## SrSn₂Pb (#123)
MACE-MPA-0 (machine-learned potential) results
remark: doubtful: the cell and its end members may not have kept one structure
mixing energy relative to SrPb₃ and SrSn₃ in the Pm3̄m structure: 1.676 meV atom⁻¹